Calculated properties

| Compound | Space group | System | Functional | Remark | Result |
|---|---|---|---|---|---|
| crystalline GaSb (F-43m) containing 6.25 Mg_Ga impurities per hundred Ga sites (1.1×10²¹ cm⁻³) | - | neutral dopants in a periodic supercell, lattice constants fixed at the undoped r2SCAN+rVV10 values, without SOC | TASK on r2SCAN geometries | not checked against measurements | calculated Eg (undoped host) 0.889 eV |
| ZrHfO4 | Pc, no. 7 | Ti_Hf–Sr_Hf, polar orthorhombic phase, Hf and Zr in alternate (001) planes, charge -1, spin 1/2, about C1 symmetry, nucleus: Ti with 6 O at 1.77 to 2.22 Å, part of the defect, 3.87 Å from the atom with the most spin | DD-PBE0 on HSE06 geometries | transition-metal guests' couplings missed their lab check; this charge is never the stable one | isotropic HFCC of titanium-47 0.01 MHz; ⁴⁷Ti anisotropic hyperfine coupling b (A∥ = a + 2b) -0.05 MHz |
| monoclinic HfO2 | - | Ti_Hf–Sn_Hf, charge -1, spin 1/2, about C1 symmetry, nucleus: Ti with 7 O at 2.02 to 2.28 Å, part of the defect and with the most spin | r2SCAN on HSE06 geometries | - | Voronoi atomic spin population ρ 0.877 electrons |
| pristine (111) facet of Pd | - | ordered monolayer of the thiol C12H26S (R-SH → RS* + ½ H2, R = dodecyl), 4.36 molecules/nm², 2 per cell | BEEF-vdW on rev-vdW-DF2 geometries | not checked against measurements; r2SCAN+rVV10's magnetism here may be an artefact | ΔE_rxn per molecule (vs uncoated surface + gas, negative if favourable) -1.83 eV; work function of the bare surface 5.47 eV |
| AlN | - | V_N–Li_Al, charge 0, spin 1/2, about Cs symmetry, nucleus: N with 4 Al at 1.85 to 1.91 Å, 1.85 Å from the atom with the most spin, mean of 2 alike, the lower in isotropic coupling's size of 2 such | r2SCAN on HSE06 geometries | in a test radical the isotropic part was over 25% off the all-electron value | isotropic part of the nitrogen-14 hyperfine tensor 6.25 MHz; ¹⁴N dipolar HFCC A_dip (A∥ = A_iso + 2A_dip) 1.61 MHz |
| NH2/NH-terminated β-Si3N4(0001) (6.0 and 6.0 nm⁻², respectively) | - | reaction N-TaCl4* + N2H4 → N-TaCl3(NHNH2)* + HCl (co-reactant's ligand exchange; following N-H* + TaCl5 → N-TaCl4* + HCl; the grafted Ta is bonded to one N of the surface; one surface proton has also moved), simulation cell of area 1.50 nm² | transition-state theory on HSE06-D3(BJ)//r2SCAN+rVV10 | r2SCAN+rVV10 missed its lab check on barriers; a higher saddle may lie on the way; other bonds change too; the products lie above the transition state | log10 surface reaction rate constant (s⁻¹, from the adsorbed state, 400 °C) 2.0 |
| the aqueous cleavage of the Si-O bond of Si(OSiH3)2(OH)-OH (a cluster model of SiO2) by water | - | 3 further explicit waters, in pure water, associative path | r2SCAN-D4/SMD//B3LYP-D4 | this method missed its lab check; in ωB97M-V/SMD it lies below a neighboring minimum, so is no barrier from that side | relative Gibbs energy of TS2 (2 H transfers, 25 °C, separated reactants = 0) 71.0 kJ/mol; Gibbs free energy change at 25 °C from the isolated reactants to the third transition state (transfer of hydrogen) 65.1 kJ/mol; fourth transition-state free energy with respect to infinitely separated reactants (silicon–oxygen bond cleavage, 25 °C) 49.0 kJ/mol |
| bare Rh(111) following nitrogen adsorption, 8.0 × 10¹⁴ cm⁻² N added | - | removal of one surface atom as Rh(g), cell area 0.75 nm² | RPBE//r2SCAN+rVV10 | not checked against measurements; an upper bound; r2SCAN+rVV10's magnetism here may be an artefact | minimum removal energy over the sites sampled, any ligands coming from the surface 5.89 eV |
| α-cristobalite SiO2(101) with 4.9 single silanols per nm² | - | band of the symmetric Mo-Cl stretch of Cl bonded to Mo (one mode per cell) at the reacting site before the step O-MoCl4* + AlMe3 → O-MoMeCl3* + AlMe2Cl (earlier: MoCl5 binds at O-H and loses Cl as HCl), 1.6 nm² cell | DFT-PBEsol | such values missed their lab check in r2SCAN+rVV10 | harmonic vibrational frequency 404 cm^-1 |
| amorphous Ga-Zn oxide (Ga:Zn = 1:2) | - | Zn atom (bonded to 3 O; to 4 O without the defect; 2.44 Å from the defect) at an O vacancy holding one H (charge +1; as H on metal; the missing O was bonded to 1 Ga and 2 Zn; nearest metals Ga at 1.8 Å, Zn at 1.9 Å, Zn at 2.4 Å, Zn at 3.3 Å and Zn at 3.4 Å) | DFT (r2SCAN) | such values missed their lab check; a learned potential made the glass | electric quadrupole interaction constant C_Q(⁶⁷Zn) 57.5 MHz; asymmetry ηQ of the quadrupole coupling tensor 0.12 |
| clean GaN(10-10) surface | - | reaction SiH2Cl2(g) → SiH2Cl* + Cl* (dissociative adsorption; SiH2Cl goes to the Ga atom and Cl to the N atom) at two top atoms that face each other across a trough (bare Ga and bare N), surface supercell of 1.32 nm² | transition-state theory on rev-vdW-DF2//r2SCAN+rVV10 | r2SCAN+rVV10 missed its lab check on barriers; a lower path may exist | lg(r/s⁻¹) per free surface site, gas → TS, 1 Torr, 700 °C -8.6; lg(r/s⁻¹) per free surface site, gas → TS, 1 Torr, 900 °C -6.8; lg(r/s⁻¹) per free surface site, gas → TS, 1 Torr, 1100 °C -5.5; log10 k_ads→TS (k in s⁻¹) at 700 °C -0.5; log10 k_ads→TS (k in s⁻¹) at 900 °C 1.7; log10 k_ads→TS (k in s⁻¹) at 1100 °C 3.2 |
| amorphous hydrogenated silicon carbide (a-SiC:H) containing 42 at.% hydrogen (Si40C44H60 model) | - | reaction Si-C + HCl → Si-Cl + H-C of one molecule with one Si-C bond, one 1.88 Å target bond screened for a low TS, attacked Si coordinated by 3 C and 1 Si, leaving C coordinated by 2 H and 2 Si at 111°, 111° and 112° to the bond | PBE0-D3(BJ) on r2SCAN+rVV10 geometries | barely checked against measurements; the glass is a bond-switching model; probably about 0.2 eV too low, to judge by coupled cluster on molecules | TS energy (relative to the isolated molecule and bare glass) 0.75 eV; reaction barrier measured from the molecule's most stable state beside the bond 1.10 eV |
| bare θ-TaN(0001), ending in Ta | - | ordered monolayer of the carboxylic acid C11H5F17O2 (R-COOH → RCOO* + ½ H2, R = 1H,1H,2H,2H-perfluorodecyl), 3.36 molecules per nm², 1 per cell | r2SCAN+rVV10 on rev-vdW-DF2 geometries | not checked against measurements | work function of the bare surface 5.24 eV |
| C substituting for O, with H added, near the a-SiO2/a-InGaZnO4 interface | - | 4.0 Å into the a-InGaZnO4 from interface 1 | hybrid DFT (HSE06) | one site in one model; the passivant doesn't stay bonded at the defect | spin-only total magnetic moment of the supercell, charge state +7 0.00 μB |
| initially bare Au(111), after adsorbing 20.6 F per nm² | - | reaction F(g) → F(surface), 0.87 nm² cell | rev-vdW-DF2//r2SCAN+rVV10 | r2SCAN+rVV10 missed its lab check; a rebuilt layer, which a real surface needn't reach | mean reaction energy between zero coverage and this coverage -2.70 eV |
| Ge(110), with one H on each top Ge atom | - | etch step (*Ge)(*GeH)2Ge• + CH2F2(g) → (*Ge)(*GeH)2GeF + CH2F(g) (the dangling bond taking F from CH2F2), 1.36 nm² cell | r2SCAN+rVV10 | not checked against measurements | E_ads = E(surface + reactant) − E(surface) − E(reactant) -0.18 eV; ΔE (separated reactants → separated products) 0.27 eV; reaction energy from separated reactants to adsorbed products 0.14 eV; desorption energy of the gas-phase product 0.13 eV |
| hydroxyl-covered monoclinic ZrO2(-111) with a bridging OH density of 4.5 × 10¹⁴ cm⁻² | - | C atom (in C6H18N3Ti; bonded to 3 H and N; one of 6 alike) of the adsorbed product of the step O-H* + Ti(NMe2)4 → O-Ti(NMe2)3* + HNMe2, θ = 0.75 nm⁻² | PBEsol ΔSCF on r2SCAN+rVV10 geometries | its lab check passed, but had no case like this; the product may have lower forms | C 1s BE (vs. E_vac of the adsorbate-free surface, one-point calibration to experiment) 289.95 eV |
| bare TiN(100) surface | - | surface N atom (bonded to 5 Ti, and to B of the adsorbate; 0.1 Å below the adsorbate-free surface's top heavy atom) beside the adsorbed product of the step BH3 → BH2* + H*, θ = 0.86 nm⁻² | r2SCAN+rVV10 | the product may have lower forms | min. N-Ti bond distance 2.04 Å; longest N-Ti bond distance 2.21 Å; surface–adsorbate N–B bond length 1.45 Å |
| pristine Co(0001) slab | - | band of the C-H stretch of CH bonded to two C and Co (2 modes per cell) at the reacting site after the step aniline → NHPh* + H* (aniline dissociates at a bond to H), simulation cell of 0.8 nm² | r2SCAN+rVV10 | not checked against measurements; the product may have lower forms | IR intensity per cell with the field normal to the surface 0.2 km/mol |
| AlNb3 | Pm-3n, no. 223 | free-standing 0.86 nm diameter [110] nanowire, 24 atoms/cell, cell formula Al6Nb18, 300 K, I ∥ wire axis | DFT (r2SCAN) | not checked against measurements; magnetic here, unlike the bulk, perhaps spuriously; functionals differ widely on its moments | ballistic Landauer conductance 0.972 G₀; Sharvin conductance per unit cross section GSh/A 0.131 ×10¹⁵ S/m²; ratio of ballistic conductance per cross-sectional area to that of the bulk 0.131; conductivity ratio σ/σ_bulk assuming equal, constant relaxation times 0.0532; percentage of ballistic conductance carried by majority-spin electrons 49 % |
| initially bare Mo(110), then modified (added S: 7.2 per nm²) | - | recoil ejection of S from the surface, kick along the outward normal to the S atom, which has 4 S-Mo bonds to the surface and lies 0.01 Å below the highest atom, 0.84 nm² cell at 0 K | RPBE on r2SCAN geometries | the same calculation in r2SCAN missed its lab check on differences between elements' cohesive energies | energy cost of removing a neutral sulfur atom with all atomic positions fixed 5.33 eV |
| pristine aluminum (111) substrate | - | surface Al atom (bonded to 9 Al, and to Co of the adsorbate; 0.2 Å above the adsorbate-free surface's top heavy atom; one of 3 alike) beside intact adsorbed CoCp(CO)2, θ = 0.91 nm⁻² | r2SCAN on r2SCAN+rVV10 geometries | partly dissociated, with a bond stretched by over 18% | ground-state Bader charge of Al 0.56 e; Q_Bader of Al (final state, incl. core-hole charge) -1.01 e; CLS_max − CLS_min for Al 2p3/2 over like atoms (initial state) 0.14 eV |
| reaction Pt(CO)* → Pt* + CO* on Si-terminated PtSi(011) (axes b < a < c) precovered with 5.1 Cl per nm² | - | A = 1.58 nm² | optB88-vdW//rev-vdW-DF2 | this method puts whole depositions too far uphill; the surface itself rearranges | reaction energy for separately adsorbed reactants and products 1.38 eV |
| gaseous IrCp(C2H4) | - | name: (cyclopentadienyl)(ethylene)iridium | G0W0@ωB97X-D3(BJ)//ωB97X-D3(BJ) | not checked against measurements | ionization energy of occupied level 7, counted from the highest, degenerate levels grouped 12.2 eV; ionization energy of occupied level 8, counted from the highest, degenerate levels grouped 13.5 eV; ionization energy of occupied level 9, counted from the highest, degenerate levels grouped 13.7 eV; ionization energy of occupied level 10, counted from the highest, degenerate levels grouped 14.3 eV; ionization energy of occupied level 11, counted from the highest, degenerate levels grouped 14.6 eV; ionization energy of occupied level 12, counted from the highest, degenerate levels grouped 15.1 eV |
| magnesium and silicon co-doped AlN, hexagonal BN-like polymorph with planarity enforced, 8.33% and 8.33% of cation sites respectively | - | pinned to the wurtzite polymorph's (0001) surface mesh, biaxial in-plane strain of +3%, cation disorder from a single Al40Mg4Si4N48 SQS | r2SCAN+rVV10 | - | effective number of nearest neighbors of Al 4.2; average first-shell bond length of Al 1.894 Å; effective number of nearest neighbors of Mg 4.4; average first-shell bond length of Mg 2.004 Å; effective number of nearest neighbors of Si 4.2; average first-shell bond length of Si 1.803 Å |
| AlMo3 | Pm-3n, no. 223 | structure type Cr3Si, shear plane (001), shear direction [010], other σij = 0 | DFT (r2SCAN) | - | true shear stress at a shear strain of 21% 20.0 GPa; true shear stress at a shear strain of 24.5% 22.0 GPa; true shear stress at a shear strain of 28% 23.4 GPa; true shear stress at a shear strain of 31.5% 24.1 GPa; true shear stress at a shear strain of 35% 24.0 GPa; true shear stress at a shear strain of 38.5% 23.3 GPa |
| beta-Ga2O3 | C2/m | Se on O's site, on the O site with 4 Ga neighbours at a mean 2.01 Å, net spin 0 μB at charge +6 and 1 μB at charge +5 | DFT (r2SCAN) | it has rearranged away from the named sites; one charge is never the lowest (negative U); an unsure charge correction; from an extrapolated curve; such values missed their lab check | reorganisation energy λ for q = +5, starting at the q = +6 equilibrium geometry 1.94 eV; HR factor, q = +5, starting at the q = +6 geometry 57 |
| C | Fd-3m | O on C's site, net spin 1 μB at charge +1 and 0 μB at charge 0 | DFT (r2SCAN) | the spin is unsure; may be a broken-symmetry spin state; other motions may carry the capture; the carrier moves to other atoms on the way, and a lower barrier may exist; such barriers missed their lab check, and real ones can be far lower | Marcus barrier for electron capture in charge state +1 1.67 eV |
| crystalline InP (F-43m) containing 6.25 Tl_In impurities per hundred In sites (1.2×10²¹ cm⁻³) | - | neutral dopants in a periodic supercell, lattice constants fixed at the undoped r2SCAN+rVV10 values, without SOC | DFT (r2SCAN) | not checked against measurements | free carriers per dopant in the host bands 0.00 |
| HCOOH on acac-precovered Ir(211) (1.6 acac/nm²) | - | 1.82 nm² cell, acac: acetylacetonate | rev-vdW-DF2 | the layer rearranges into a lower form than its reference; the search may have missed a lower arrangement of the layer | minimum bond length from adsorbed-species oxygen to surface iridium 2.14 Å; maximum O–C bond distance in the adsorbate 1.30 Å; r(C–H) within the adsorbate 1.10 Å; r(O–H) within the adsorbate 1.02 Å |
| single Sb adatom on bare CoSi2(111), ending in a Si-Co-Si trilayer | - | - | RPBE | the same calculation in r2SCAN+rVV10 missed its lab check on barriers | activation energy for adatom hopping along the easiest direction 0.637 eV |
| transition state of the gas-phase ligand exchange Rh(EtCp)(CO)2 + AlH3 → RhH(CO)2 + AlH2(EtCp) | - | singlet pathway, elementary step 1 of 2 | ωB97X-D3(BJ) | - | absolute value of the imaginary frequency 204 cm^-1; Rh–Al distance for the extra bond between the two reactants 2.90 Å; Mayer bond index of the additional Rh–Al bond joining the two reactants 0.19; sum of Hirshfeld charges on the atoms of the first reactant 0.27 e |